Calculated properties

1. Cl on the W site at the (112)[1-10] symmetric tilt grain boundary in C11b WSi2, substitutional at the most open W site, one solute per 0.82 nm²: DFT-r2SCAN (remark: not checked against measurements; the solute relaxes over 1 Å off that site) solute segregation energy, referenced to a substitutional site in bulk WSi2 (negative values favour segregation) -1.92 eV